DFT results

DFT (r2SCAN) gives NaAu3O4 [C2/m] a mass density of 9.35 g/cm³, an energy above the lowest-energy combination of other phases of 39 meV atom⁻¹ and a cohesive energy of 3.31 eV per atom. DFT (r2SCAN) predicts that Ti4Ni4Ge7 (titanium nickel germanide) [No. 139] has a mass density of 7.41 g/cm³, an energy above the lowest-energy combination of other phases of 83 meV atom⁻¹, a cohesive energy of 4.82 eV per atom and a density of states at the Fermi energy of 0.54 per eV per atom.